Calculated properties

| Crystal | Symmetry | System | Method | Result |
|---|---|---|---|---|
| CFe2Ta | I4/mmm, tetragonal | - | r2SCAN | maximum local moment m_max 2.57 Bohr magnetons; J_s 1.25 T; absolute spin polarisation at the Fermi level 11 %; energy of the lowest non-ferromagnetic order relative to the ferromagnetic state 53 meV per magnetic atom |
| Ag2HfO5Si | P21/c, monoclinic | - | r2SCAN | calculated bandgap energy 1.4 eV |
| V2FeRuAs2 | P21/m | no spin | r2SCAN | volume per atom 13 Å³ per atom |
| (211) CoHfNi4 surface | F-43m, cubic | - | r2SCAN | surface energy γ 2.5 J m⁻² |